First-principles data

Crystal; Space group; System; Theory; Remark; Electronic density of states near the Fermi level (within about 0.2 eV) [states/eV per atom]
Pd4Ag(010); Immm; slab thickness = 7.8 Å; N12; -; 1.732
Mg4ZnIn5(001); P-1; slab thickness = 13.5 Å; r²SCAN; doubtful; 0.374